At the HSE06 with spin-orbit coupling where it matters, at 300 K level, strontium thorium nitride (SrThN2) (R-3m) shows a HSE06 electron DOS mass of 1.05 m0.
According to r²SCAN, Co12Si18H (Amm2) (spin-unpolarized) has a volumetric mass density of 5.33 g/cc, a cohesive energy of 4.87 eV/atom and a total DOS at the Fermi energy of 0.346 per eV per atom.
At the r2SCAN+rVV10 level, Ag8Hg8MnSb7Se16 (P1) shows a rigidity modulus of 6 GPa and a Young modulus of 17 GPa.
According to r²SCAN, interstitial Ga in Ti3Se (Cmcm) (remark: with one Se atom pushed out of its site, with the framework broken) has an E_bind (single Ga interstitial) of -1.21 eV.
According to r²SCAN, the (211) surface of V6IrGa (Pm-3) has a surface energy per unit area of 2.92 J/m².
At the r2SCAN+rVV10 level, PtIn31Sb32 (P-43m) shows a volume per atom of 34.4 A^3/atom.
According to r²SCAN, pseudowollastonite-type BaGeO3 (C2/c) has a formation energy per atom of -2.50 eV/atom.
According to r²SCAN, the (0001) surface plane of Zr2MnFe3 intermetallic (P6_3/mmc) has a surface energy per unit area of 2.19 J/m².
At the r2SCAN+DMFT at 600 K with a fixed double counting level, Heusler Ni2MnAl (double counting: fixed, kelvin: 600) shows a magnetic-ion PDOS normalized to the total DOS at the poorer DMFT gap edge (0 when the gap is absent or determined by a wide band) of 0.00 %.
According to r²SCAN, Sc5Pt4Si6 (Immm) has a volumetric mass density of 7.85 g/cc, a ΔE vs. competing phases of -19 meV per atom, a cohesive energy of 5.88 eV/atom and a total DOS at the Fermi energy of 0.27 per eV per atom.
According to r2SCAN+rVV10, the (001) surface of HgGa4Sb4Te (Cm) has a surface energy per unit area of 0.56 J/m².
According to r2SCAN+rVV10, sodium lead iodide (Na2Pb3I8) (C2/m) has a volume per atom of 40.9 A^3/atom.
At the r²SCAN level, the (010) surface plane of praseodymium aluminum germanide (Pr2Al2Ge) (Cmcm) shows a workfunction of 2.26 eV.
At the HSE06 level, Ca3WO6 (P21/c) shows a theoretical minimum vertical gap between the valence and conduction bands of 4.91 eV.
According to r²SCAN, HfAsS (Immm) has a volume per atom of 18.9 A^3/atom.
According to r²SCAN, the (11-21) surface plane of LaPt2Al3 intermetallic (P6/mmm) has a workfunction of 3.91 eV.
According to r2SCAN+U, Ba7BiW16O48 (P1) has a volume per atom of 15.5 A^3/atom.
At the r²SCAN level, NbMn2Pd9 intermetallic (P4/mmm) shows a rigidity modulus of 68 GPa and a Young modulus of 180 GPa.
At the r²SCAN level, the (110) surface of Cu2ZnSnS4 (I-4) shows a surface energy per unit area of 0.89 J/m².
At the r2SCAN+U level, vanadium molybdenum oxide (VMo3O6) (R3) shows a volume per atom of 11.6 A^3/atom.
At the r²SCAN level, actinium nitride (Ac3N2) (R-3m) shows a volume per atom of 26.3 A^3/atom.
At the HSE06 level, calcium molybdenum oxide (Ca2MoO4) (Pbca) shows a theoretical band gap of 1.73 eV.
At the RPBE level, CrSi2-type TaGe2(11-21) surface shows an energy of nitrogen adsorption with the revised Perdew–Burke–Ernzerhof (RPBE) functional of -0.65 eV.
According to the study of doping limits (r2SCAN, against HSE06's band edges), Ga11O15N (P1) has an E_C − E_F at the n-type doping limit of -0.03 eV and an E_F − E_V at the p-type doping limit of 3.23 eV.
At the RPBE level, the (113) surface of Y2NiGaGe5 (Amm2) shows an energy of nitrogen adsorption with the revised Perdew–Burke–Ernzerhof (RPBE) functional of -0.32 eV.
At the r²SCAN level, the (312) surface of CdZn4Te5 (I-4) shows a surface energy per unit area of 0.31 J/m².
According to r2SCAN+rVV10, ZnAl2Se2S2 (C2) has a formation energy per atom of -1.08 eV/atom.
According to HSE06, silver copper aluminum oxide (AgCuAl2O4) (P-6m2) has a theoretical minimum vertical gap between the valence and conduction bands of 3.38 eV.
According to r2SCAN+rVV10, the (131) surface plane of lanthanum ytterbium selenide (LaYbSe3) (Cmcm) has a surface energy per unit area of 0.73 J/m².
According to r²SCAN, a germanium interstitial in yttrium germanide (YGe64) (P-43m) (remark: with the framework broken) has an E_bind (single Ge interstitial) of -1.56 eV.
At the r²SCAN level, ordered ErGa0.5Al1.5 (R-3m) shows a volume per atom of 19.3 A^3/atom.
According to r²SCAN, Fe3Co3Sn2 intermetallic (Pmmm) has a magnetic moment per atom of 1.55 μB per atom.